La₃RhSi₂ (Pnma)
functional: r2SCAN
mean Bader basin volume (La): 24.7 Å³
mean Bader basin volume (Rh): 23.2 Å³
mean Bader basin volume (Si): 29.8 Å³

Y₈Ge₃PS₄ (R3̄m)
functional: r2SCAN
mean Bader basin volume (Y): 15.6 Å³
mean Bader basin volume (Ge): 33.1 Å³
mean Bader basin volume (P): 31.1 Å³
mean Bader basin volume (S): 29.2 Å³